Computed values

| Crystal | Space group | Theory | Result |
|---|---|---|---|
| TlCrF3 | P3121 | r2SCAN+U+rVV10 | calculated density 6.96 g/cm³ |
| BLiO6Si2 | C2 | DFT-HSE06 | computed E_g (direct) 7.29 eV |